When rhombohedral Cu3AuO2 (R-3m, #166) (temperature: 300) is calculated with r2SCAN+U, the largest eigenvalue of κ_lat (r2SCAN+U, phonon BTE, T = 300 K) is 3.01 W m⁻¹ K⁻¹, the r2SCAN+U BTE mean phonon thermal conductivity at 300 K neglecting phonon-isotope scattering is 2.71 W m⁻¹ K⁻¹, the relative weight of four-phonon processes in the scattering of heat-conducting phonons at 300 K (r2SCAN+U Boltzmann transport) is 27.2 %, the thermal-conductivity-weighted median phonon mean free path Λ_50 at 300 K (Boltzmann transport, r2SCAN with Hubbard U) is 5.1 nm, the κ_L along a at 300 K (BTE, r2SCAN+U) is 3.01 W m⁻¹ K⁻¹ and the b-axis lattice thermal conductivity κ_l at T = 300 K from Boltzmann transport theory at the r²SCAN+U level is 3.01 W m⁻¹ K⁻¹.
When monoclinic NiHfSi2O7 (C2, #5) (temperature: 300) is calculated with r2SCAN+U (remark: without scattering by spins), the largest eigenvalue of κ_lat (r2SCAN+U, phonon BTE, T = 300 K) is 3.84 W m⁻¹ K⁻¹, the r2SCAN+U BTE mean phonon thermal conductivity at 300 K neglecting phonon-isotope scattering is 3.64 W m⁻¹ K⁻¹, the κ_L along a at 300 K (BTE, r2SCAN+U) is 3.25 W m⁻¹ K⁻¹, the b-axis lattice thermal conductivity κ_l at T = 300 K from Boltzmann transport theory at the r²SCAN+U level is 3.79 W m⁻¹ K⁻¹ and the lattice thermal conductivity along the c axis at 300 K (BTE, r2SCAN+U) is 3.79 W m⁻¹ K⁻¹.